Simulation summary

Within vdW-DF2, TiCl4 on TiN(111) with θ(O) = 1 ML in the next N lattice positions and θ(H) = 1/3 ML on top of the O (adsorbed without dissociation, 1.08/nm²) (remark: an idealized termination) is found to have a shortest bond from adsorbate Ti to surface O of 1.97 Å.

TiCl4 adsorbed on GaN(10-10), with one OH on each top Ga and one H on each top N (coverage 1.01 per nm², intact) was studied in r²SCAN+rVV10, where its shortest bond from adsorbate Ti to surface O equals 2.14 Å, its shortest hydrogen bond (N-H···Cl, from the surface's H to the acceptor) equals 2.50 Å and its largest change in Ti-Cl bond length on adsorption equals 0.247 Å.